Calculated properties

formula; space group; case; functional; average voltage for full Na extraction [V]
V4NaO8; No. 82; element: Na; r²SCAN+U; 2.84